DFT results

Compound	Symmetry	System	Method	Result	expt.
Ta5S2	I4/mmm	no spin	r2SCAN+rVV10	average volume per atom 17.0 Å^3/atom	-
PdNiAc$_{2}$O$_{6}$	P2$_{1}$/c	-	r2SCAN+rVV10	maximum atomic magnetic moment μ$_{max}$ 1.43 μB; saturation magnetisation μ_0M_s 0.00 T; energetic preference for ferromagnetism over the lowest-lying alternative ordering -68 meV per magnetic atom	-
WSb$_{2}$O$_{6}$	Fmm2	gap: HSE06, wavelength: 589, thickness: 500	r2SCAN+D4 with independent particles and HSE06's gap, at long wavelengths	static refractive index in the independent-particle approximation 2.25; static birefringence Δn (IPA) 0.076	WSb2O6 (tungstibite, P21212): refractive index = 2.4 (single crystal, at 589 nm, middle principal value)
Ru$_{3}$LiSi$_{2}$	I4/mmm	-	PBEsol	average volume per atom 12.0 Å^3/atom	-
NaGaSeS	Cc	-	HSE06	calculated VBM–CBM gap 3.27 eV	-
TlAsO$_{3}$	R$\bar{3}$	-	HSE06	calculated VBM–CBM gap 3.82 eV	-
Ti2Pt2BeSi	P4mm	no spin	r2SCAN+rVV10	mass density 9.86 g cm⁻³; cohesive energy of the solid 5.80 eV per atom; DOS(E$_{F}$) 0.479 per eV per atom	-
Mn4SnTe5	C2221	-	r2SCAN+rVV10	maximum atomic magnetic moment μ$_{max}$ 4.57 μB; saturation magnetisation μ_0M_s 0.22 T; energetic preference for ferromagnetism over the lowest-lying alternative ordering -85 meV per magnetic atom	-
CoCrF6	I4/m	-	r2SCAN+U	average volume per atom 13.0 Å^3/atom	-
matlockite-type europium fluorobromide	-	-	HSE06	calculated smallest direct gap 3.28 eV	-
UB	Cmcm	-	r2SCAN	maximum atomic magnetic moment μ$_{max}$ 1.38 μB; saturation magnetisation μ_0M_s 0.74 T; magnitude of the spin polarisation of the Fermi-level density of states 30 %; energetic preference for ferromagnetism over the lowest-lying alternative ordering 9.2 meV per magnetic atom	-
SnGe8Si	Cm	no spin	r2SCAN	mass density 5.12 g cm⁻³; cohesive energy of the solid 3.87 eV per atom	-